Simulation summary

otherwise H-passivated Si(001)-2×1 surface, reaction Si2H6(g) → SiH3* + SiH3* (dissociative adsorption) at the two atoms of one dimer (bare Si and bare Si), surface supercell of 2.36 nm²
functional: r2SCAN+rVV10
Si-Si distance at the transition state (a bond that the reaction forms, shorter of two): 2.54 Å
Si-Si distance at the transition state (a bond that the reaction forms, longer of two): 2.94 Å
Si-Si distance at the transition state (a bond that the reaction breaks): 2.41 Å
lower bound on the transition state's imaginary frequency: 192 cm-1

Si0.75Ge0.25(001) 2×1, H-covered, strained to Si, −1.0%, reaction Si2H6(g) + H* → SiH3* + SiH4(g) (exchange with a surface group; the molecule's Si atom gives one of its own H atoms to the leaving group, and takes the surface's) at a surface Si atom, surface supercell of 2.36 nm²
functional: r2SCAN+rVV10
remark: one random arrangement of the alloy
Si-Si distance at the transition state (a bond that the reaction forms): 3.18 Å
Si-H distance at the transition state (a bond that the reaction forms, shorter of two): 1.60 Å
Si-H distance at the transition state (a bond that the reaction forms, longer of two): 2.34 Å
Si-Si distance at the transition state (a bond that the reaction breaks): 2.52 Å
Si-H distance at the transition state (a bond that the reaction breaks, shorter of two): 1.50 Å
Si-H distance at the transition state (a bond that the reaction breaks, longer of two): 1.76 Å

otherwise hydrogen-covered Si0.5Ge0.5(001)-(2×1) surface, epitaxially strained to the Si lattice parameter (−2.0%), reaction SiHCl3(g) → SiHCl2* + Cl* (dissociative adsorption) at the two atoms of one dimer (bare Si and bare Si), surface supercell of 2.36 nm²
functional: r2SCAN+rVV10
remark: one random arrangement of the alloy
Si-Si distance at the transition state (a bond that the reaction forms): 3.06 Å
Cl-Si distance at the transition state (a bond that the reaction forms): 2.42 Å
Si-Cl distance at the transition state (a bond that the reaction breaks): 2.16 Å
lower bound on the transition state's imaginary frequency: 99 cm-1

Si(001)-2×1 with H background coverage around the reaction site and one P atom just beneath that site, reaction SiHCl3(g) → SiHCl2* + Cl* (dissociative adsorption) at the two atoms of one dimer (bare Si and bare Si), surface supercell of 2.36 nm²
functional: r2SCAN+rVV10
Si-Si distance at the transition state (a bond that the reaction forms): 2.44 Å
Cl-Si distance at the transition state (a bond that the reaction forms): 3.69 Å
Si-Cl distance at the transition state (a bond that the reaction breaks): 2.18 Å
lower bound on the transition state's imaginary frequency: 42 cm-1

otherwise H-passivated Si(001)-2×1 surface, reaction Si2H6(g) → SiH3* + SiH3* (dissociative adsorption; SiH3 goes to the Si atom and SiH3 to the Sn atom) at the two atoms of one dimer (bare Si and bare Sn), surface supercell of 2.36 nm²
functional: r2SCAN+rVV10
Si-Si distance at the transition state (a bond that the reaction forms): 2.92 Å
Si-Sn distance at the transition state (a bond that the reaction forms): 3.56 Å
Si-Si distance at the transition state (a bond that the reaction breaks): 2.42 Å
lower bound on the transition state's imaginary frequency: 113 cm-1

clean Si(001)-(2×1), reaction Si2H6(g) → Si2H5* + H* (dissociative adsorption; Si2H5 goes to the Si atom and H to the As atom) at the two atoms of one dimer (bare Si and bare As), surface supercell of 2.36 nm²
functional: r2SCAN+rVV10
Si-Si distance at the transition state (a bond that the reaction forms): 2.54 Å
H-As distance at the transition state (a bond that the reaction forms): 1.81 Å
Si-H distance at the transition state (a bond that the reaction breaks): 1.82 Å
lower bound on the transition state's imaginary frequency: 933 cm-1